orthorhombic Y<sub>3</sub>AlS (yttrium aluminum sulfide) (space group #62) by r2SCAN+rVV10 => plasma frequency 2.06 eV, Fermi velocity v<sub>F</sub> (rms) 2.86 ×10⁵ m/s, ρ<sub>0λ</sub> product 36.8 ×10⁻¹⁶ Ω m², min. plasma freq. 0.78 eV, largest principal plasma frequency 3.35 eV, resistivity scaling figure of merit ρλ for the best axis 14.9 ×10⁻¹⁶ Ω m²
Ba2RhZn (space group P63/mmc) by r2SCAN+rVV10 => plasma frequency 1.89 eV, Fermi velocity v<sub>F</sub> (rms) 3.46 ×10⁵ m/s, ρ<sub>0λ</sub> product 53.0 ×10⁻¹⁶ Ω m², min. plasma freq. 0.93 eV, largest principal plasma frequency 2.22 eV, resistivity scaling figure of merit ρλ for the best axis 39.5 ×10⁻¹⁶ Ω m²
tetragonal Ge<sub>2</sub>La<sub>2</sub>NNb<sub>2</sub> (space group #139) by r2SCAN meta-GGA => plasma frequency 2.64 eV, Fermi velocity v<sub>F</sub> (rms) 3.27 ×10⁵ m/s, ρ<sub>0λ</sub> product 24.1 ×10⁻¹⁶ Ω m², min. plasma freq. 1.91 eV, largest principal plasma frequency 2.94 eV, resistivity scaling figure of merit ρλ for the best axis 20.0 ×10⁻¹⁶ Ω m²
Y3C2 (space group P-3m1) by r2SCAN+rVV10 => plasma frequency 0.65 eV, Fermi velocity v<sub>F</sub> (rms) 1.59 ×10⁵ m/s, ρ<sub>0λ</sub> product 202 ×10⁻¹⁶ Ω m², min. plasma freq. 0.51 eV, largest principal plasma frequency 0.70 eV, resistivity scaling figure of merit ρλ for the best axis 174 ×10⁻¹⁶ Ω m²
cubic BaSrAs (barium strontium arsenide) (space group #216) by r2SCAN+rVV10 => plasma frequency 0.84 eV, Fermi velocity v<sub>F</sub> (rms) 1.96 ×10⁵ m/s, ρ<sub>0λ</sub> product 166 ×10⁻¹⁶ Ω m²
tetragonal intermetallic Sr<sub>6</sub>AgZn (space group #139) by r2SCAN meta-GGA => plasma frequency 2.65 eV, Fermi velocity v<sub>F</sub> (rms) 4.56 ×10⁵ m/s, ρ<sub>0λ</sub> product 33.9 ×10⁻¹⁶ Ω m², min. plasma freq. 2.14 eV, largest principal plasma frequency 2.87 eV, resistivity scaling figure of merit ρλ for the best axis 30.0 ×10⁻¹⁶ Ω m²
rhombohedral Ba<sub>6</sub>RhP (barium rhodium phosphide) (space group #148) by r2SCAN meta-GGA => plasma frequency 1.00 eV, Fermi velocity v<sub>F</sub> (rms) 1.97 ×10⁵ m/s, ρ<sub>0λ</sub> product 105 ×10⁻¹⁶ Ω m², min. plasma freq. 0.98 eV, largest principal plasma frequency 1.01 eV, resistivity scaling figure of merit ρλ for the best axis 101 ×10⁻¹⁶ Ω m²
tetragonal SrRuB (strontium ruthenium boride) (space group #129) by r2SCAN+rVV10 => plasma frequency 2.78 eV, Fermi velocity v<sub>F</sub> (rms) 3.50 ×10⁵ m/s, ρ<sub>0λ</sub> product 23.3 ×10⁻¹⁶ Ω m², min. plasma freq. 0.93 eV, largest principal plasma frequency 3.34 eV, resistivity scaling figure of merit ρλ for the best axis 16.3 ×10⁻¹⁶ Ω m²
monoclinic intermetallic La<sub>4</sub>IrAg<sub>2</sub> (space group #12) by r2SCAN meta-GGA => plasma frequency 2.21 eV, Fermi velocity v<sub>F</sub> (rms) 2.62 ×10⁵ m/s, ρ<sub>0λ</sub> product 28.6 ×10⁻¹⁶ Ω m², min. plasma freq. 1.96 eV, largest principal plasma frequency 2.34 eV, resistivity scaling figure of merit ρλ for the best axis 25.7 ×10⁻¹⁶ Ω m²
tetragonal Fe<sub>5</sub>Al<sub>4</sub>Si (iron aluminum silicide) (space group #123) by r2SCAN meta-GGA => plasma frequency 2.94 eV, Fermi velocity v<sub>F</sub> (rms) 3.25 ×10⁵ m/s, ρ<sub>0λ</sub> product 19.8 ×10⁻¹⁶ Ω m², min. plasma freq. 2.34 eV, largest principal plasma frequency 3.20 eV, resistivity scaling figure of merit ρλ for the best axis 15.9 ×10⁻¹⁶ Ω m²
cubic Ca<sub>3</sub>Cu<sub>6</sub>Si<sub>2</sub> (calcium copper silicide) (space group #229) by r2SCAN meta-GGA => plasma frequency 2.90 eV, Fermi velocity v<sub>F</sub> (rms) 3.89 ×10⁵ m/s, ρ<sub>0λ</sub> product 24.1 ×10⁻¹⁶ Ω m²
monoclinic ordered Ba<sub>0.5</sub>Sr<sub>1.5</sub>Ag (space group #12) by r2SCAN meta-GGA => plasma frequency 2.14 eV, Fermi velocity v<sub>F</sub> (rms) 3.28 ×10⁵ m/s, ρ<sub>0λ</sub> product 38.7 ×10⁻¹⁶ Ω m², min. plasma freq. 2.03 eV, largest principal plasma frequency 2.33 eV, resistivity scaling figure of merit ρλ for the best axis 34.7 ×10⁻¹⁶ Ω m²
tetragonal intermetallic Sr<sub>2</sub>Ga (space group #139) by r2SCAN+rVV10 => plasma frequency 2.93 eV, Fermi velocity v<sub>F</sub> (rms) 5.31 ×10⁵ m/s, ρ<sub>0λ</sub> product 33.3 ×10⁻¹⁶ Ω m², min. plasma freq. 2.63 eV, largest principal plasma frequency 3.08 eV, resistivity scaling figure of merit ρλ for the best axis 29.6 ×10⁻¹⁶ Ω m²
monoclinic Fe<sub>2</sub>PdO (iron palladium oxide) (space group #8) by r2SCAN meta-GGA => plasma frequency 1.76 eV, Fermi velocity v<sub>F</sub> (rms) 1.96 ×10⁵ m/s, ρ<sub>0λ</sub> product 34.6 ×10⁻¹⁶ Ω m², min. plasma freq. 0.63 eV, largest principal plasma frequency 2.83 eV, resistivity scaling figure of merit ρλ for the best axis 14.1 ×10⁻¹⁶ Ω m²
monoclinic intermetallic Y<sub>8</sub>PtAu<sub>2</sub> (space group #12) by r2SCAN meta-GGA => plasma frequency 1.55 eV, Fermi velocity v<sub>F</sub> (rms) 2.01 ×10⁵ m/s, ρ<sub>0λ</sub> product 43.4 ×10⁻¹⁶ Ω m², min. plasma freq. 1.38 eV, largest principal plasma frequency 1.65 eV, resistivity scaling figure of merit ρλ for the best axis 37.5 ×10⁻¹⁶ Ω m²
monoclinic intermetallic Ba<sub>2</sub>Ni<sub>2</sub>Zn (space group #12) by r2SCAN+rVV10 => plasma frequency 2.96 eV, Fermi velocity v<sub>F</sub> (rms) 3.39 ×10⁵ m/s, ρ<sub>0λ</sub> product 20.9 ×10⁻¹⁶ Ω m², min. plasma freq. 1.60 eV, largest principal plasma frequency 3.48 eV, resistivity scaling figure of merit ρλ for the best axis 15.9 ×10⁻¹⁶ Ω m²